{"formula": "crystalline Si(001) with a nitrided SiO2 overlayer", "case": "O atom (bonded to 2 Si at 1.61 to 1.63 Å with an angle of 142°; 2.1 Å from the defect's centre; 5.5 Å into the amorphous SiO2 from the other interface) at a Si dangling bond (backed by three O) with added Cl (charge 0; 5.7 Å into the amorphous SiO2 from the interface) in a stack", "xc": "HSE06", "remark": "one small model of the interface", "q_IAO(O) in the ground state [e]": -0.91}